formula  space group  case  method  remark  result
the aqueous cleavage of the Hf-O bond of Hf(OH)3-OHf(OH)3 (a cluster model of HfO2) by HF2⁻  -  3 further explicit waters, etchant at 1 mol/L, a path on which the metal first binds the new group  ωB97M-V/SMD//B3LYP-D4  this method missed its lab check; the metal has fewer neighbors than in many solids, so may react far more easily than its film; the metal may hold too few waters; ωB97M-V's barriers on metals are below measured ones; forms with a further bridge, which can be much lower, were left out  gas-phase ΔE_el part of the activation Gibbs energy at 25 °C 43.4 kJ/mol; continuum solvation contribution to ΔG‡ at 25 °C 20.8 kJ/mol; ΔZPE term of the free-energy barrier ΔG‡ at 25 °C -1.6 kJ/mol; thermal enthalpy contribution to the Gibbs free energy of activation at 25 °C 0.4 kJ/mol; contribution of the entropy of activation to ΔG‡ at 25 °C (−TΔS‡) -2.3 kJ/mol
silicon diffusion along the CSL heterointerface of Rh(111) and N-terminated TaN(0001) in the WC structure  -  matched at 16:13 surface cells, rotated by 13.9°, TaN strained by 1.5% and 1.5%  RPBE  the same calculation in r2SCAN missed its lab check; an idealized interface  migration energy of the Si–vacancy pair on Rh sites along [-101] 1.69 eV; migration energy of the Si–vacancy pair on Rh sites along [1-21] 1.69 eV
amorphous Ga-Zn-O with Ga:Zn = 1:1  -  O atom (bonded to 3 Ga; 3.38 Å from the defect) at an O vacancy (charge 0; the missing O was bonded to 3 Ga; nearest metals Ga at 1.6 Å, Ga at 1.7 Å, Ga at 2.4 Å, Zn at 3.0 Å and Zn at 3.4 Å)  DFT (r2SCAN)  not checked against measurements; a learned potential made the glass; with the core hole its sign may differ  O 1s XPS binding energy shift (initial-state approximation) referenced to the mean of all O sites in the defect-free film 0.10 eV; ΔE_B(O 1s, initial state) with respect to the same site in the defect-free cell -0.28 eV
the reaction MoF5* → MoF4* + F* on Si-terminated Mo3Si(110) precovered with 7.4 Cl per nm²  -  1.35 nm² cell  rev-vdW-DF2  this method missed its lab check on clean surfaces' barriers; the layer rearranges into a higher form than its reference, and a lower one may exist; it may split as it lands; the saddle has no imaginary mode on a rigid slab  transition-state energy relative to the adsorbed reactant 0.58 eV
w-Al0.67Sc0.33N(0001) capacitor (W(110) electrodes, shorted, V = 0)  -  8 cation planes thick, ordered alloy with zigzag chains of the rarer cation, bcc W strained to fit the film, abrupt single-domain model, with 1/3 N added for each outermost cation at its top interface, polarized away from the top interface  PBEsol with a finer k-mesh on r2SCAN+rVV10 geometries  not checked against measurements; includes any change in the interface's reconstruction  formation energy with respect to the stoichiometric interface and N2 at 0 K, without corrections -0.87 eV per N added
gaseous GeMe3(OtBu)  -  name: (tert-butoxy)trimethylgermane  binary-encounter-Bethe (BEB) theory on G0W0 levels//ωB97X-D3(BJ)  not checked against measurements  electron energy E_max at peak ionization cross section 72 eV
β-Si3N4(10-10) with NH2 and NH coverages of 4.5 and 4.5 nm⁻²  -  etch step (*N)Si(OH)3 + H2O(g) + H2O(g) → *NH + H2O(g) + Si(OH)4(g) (H2O breaking the last Si-N back bond, with a second H2O as the proton's relay; once the site has reacted with 2 H2O; the site also has a dative bond to *NH2), 1.32 nm² cell  HSE06-D3(BJ)//r2SCAN+rVV10  -  calculated E_g of the thin slab before reaction, surface states included 4.69 eV; slab HOMO energy vs. vacuum before the reaction step -5.67 eV; E_LUMO − E_vac of the slab before reaction -0.98 eV; calculated band gap E_g of the thin slab after reaction (surface states included, any gas-phase product removed) 4.55 eV; vacuum-referenced energy of the slab's highest occupied state after reaction and desorption of any volatile product -5.39 eV; E_LUMO − E_vac of the slab (after the step, any gaseous product desorbed) -0.84 eV
AbC/AbC-stacked ZrSSe over HfSe2 (Se, Zr and S planes from the bottom up)  -  sites lettered from the bottom, anions in capitals, strained to a common lattice  HSE06 on r2SCAN+rVV10 geometries  not checked against measurements  calculated band gap 1.1 eV
oxygen vacancy near the a-La2O3/a-SiO2 interface  -  1.5 Å into the amorphous La2O3 from interface 2, at a site bonded to 4 La  HISS  one site in one model; the glass itself may hold the carrier; the defect moves or rebonds away from this site; not converged with the cell's size; the same calculation in HSE06 missed its lab check  0/-1 trap level above the valence band edge of amorphous La2O3 4.46 eV
ordered Hf0.5Zr0.5O2  #7  tungsten-for-hafnium substitution next to an interstitial hydrogen atom (W_Hf–H_i), polar orthorhombic phase, Hf and Zr in alternate (001) planes, charge -1, spin 1, about C1 symmetry, nucleus: Zr with 7 O at 2.04 to 2.26 Å, 3.41 Å from the atom with the most spin  DD-PBE0 on HSE06 geometries  hardly checked against measurements for such a metal; the isotropic part is numerically unsure by about 3 MHz; the isotropic part lacks core polarization  ⁹¹Zr isotropic hyperfine coupling constant -7.07 MHz
an extra Cl atom in amorphous W2C  -  in one cell, at the most stable site, with nearby atoms W 2.36, W 2.36, W 2.44, W 2.50, C 2.63, W 2.88 Å away, without zero-point energy  RPBE on rescaled r2SCAN geometries  not checked against measurements; a site's energy may be too low, if the glass itself settled; a most stable site has a host atom moved to another place, and a lower one may have been missed; a learned potential made the glass  dissolution energy per atom from gaseous Cl2 at the most stable site 1.70 eV
zincblende Zn0.67Mg0.33O with 2.08% of the anion sites occupied by Se  -  stress-free, one quasi-random Zn32Mg16O47Se cell  r2SCAN+rVV10  -  ECN(Zn) 3.9; d_mean(Zn), bond length 1.975 Å; ECN(Mg) 4.0; d_mean(Mg), bond length 1.965 Å; ECN(O) 4.0; d_mean(O), bond length 1.970 Å
bilayer of GaSe-type GaInSe2 (Se-In-Ga-Se from the bottom) on GaSe-type GaInSe2 (Se-Ga-In-Se from the bottom) in AbbA CbbC stacking  -  sites lettered from the bottom, anions in capitals  r2SCAN+rVV10  not checked against measurements  VBM relative to the vacuum level above (at 0.18 of the way from Γ to K) -5.738 eV; contribution of layer 1 from the bottom to the valence band maximum 50 %; contribution of layer 2 from the bottom to the valence band maximum 50 %; CBM energy at the Γ point referenced to the top-surface vacuum level -4.196 eV; wavefunction weight on layer 1 from the bottom at the conduction band edge E_c 50 %; wavefunction weight on layer 2 from the bottom at the conduction band edge E_c 50 %
OH-terminated α-cristobalite SiO2(101) with 4.9 single Si-OH groups per nm²  -  those unreacted O-H bonds that were held in place (3 per cell) around the step O-SiMe3* + MoO2Cl2 → O-MoO2Cl* + SiMe3Cl (earlier: SiMe3(NMe2) binds at O-H and loses NMe2 as HNMe2), 1.6 nm² cell  finite-field PBEsol  not checked against measurements; each bond is taken as a local mode  sum of the infrared intensities of their stretching vibrations before the step, for light polarized along the surface normal 24 km/mol
aminated monoclinic HfO2(001), with 3.8 bridging NH2 and 3.8 bridging OH per nm²  -  C atom (bonded to 2 O, and to O of the surface) of intact adsorbed CO2, coverage 0.95 per nm²  r2SCAN ΔSCF on r2SCAN+rVV10 geometries  not checked against measurements; the surface is metastable, as it has a lower form; at best metastable, as a reacted form is lower  initial-state contribution to the carbon 1s chemical shift from carbon with 2 bonded oxygen neighbours in CO2 vapour -1.37 eV
BPSG dielectric containing three boron and two phosphorus atoms per 14 silicon atoms (represented by Si28B6P4O75)  -  reaction P-O + HCl → P-Cl + H-O of one molecule with one P-O bond, at one 1.57 Å bond picked as typical, with the attacked P bonded to 4 O, and the leaving O to 1 P and 1 Si at an angle of 123° to the bond  rev-vdW-DF2 on r2SCAN+rVV10 geometries  the same calculation in r2SCAN+rVV10 missed its lab check on reaction energies; the glass is a bond-switching model  ΔE_rxn (vs. free molecule + empty glass, negative = favourable) 0.57 eV